Calculated properties

* tetragonal Nb3W4Mo (P4/mmm, #123), under uniaxial strain of -3% in the [110] direction: TPSS V/N 16 A^3/atom
* rhombohedral HgCd4SSe4 (R3m, #160): Stillinger-Weber (force field) K_0 55 GPa